Computed values

We ran r²SCAN+rVV10 on an O atom (in O3; bonded to O, and to C of the surface) of reacted O3 (turned into CH3O3 (with CH3 from the slab, on Si)) on amorphous SiO₂ terminated with 2.1 OSiMe3 and 2.1 OH per nm² (coverage 0.69 per nm²) (remark: one small patch, and a learned potential made the glass; the surface is metastable, as it has a lower form; other products may be lower) and found that its bond length O-O is 1.42 Å, its bond length O-C (to the surface) is 1.43 Å and its height above the adsorbate-free surface's top heavy atom is 0.1 Å.